formula  space group  system  theory  speed of sound (shear waves, polycrystal) [km s⁻¹]  Θ_D (elastic) [K]
MgZnO2  P3m1  +2% biaxial strain in the (0001) plane  DFT (PBEsol)  3.073  449.6
CuAu-ordered Ga2PAs  P-4m2  -  DFT (PBEsol)  3.171  377.4
K4ZnAsP  R3m  -  DFT (PBE)  1.931  194.3
tetragonal Al3PAs2  I-4m2  -  DFT-LDA  3.596  428.7
cubic Mg3PbSe4  Pm-3m  -  PET-OMat-S (machine-learned potential)  2.573  295.9
tetragonal Y2PS  P4/mmm  -  DFT (PBEsol)  3.726  444.1
cubic Zn4Te3Se  P-43m  -  PET-OMAD-S (machine-learned potential)  2.055  229.0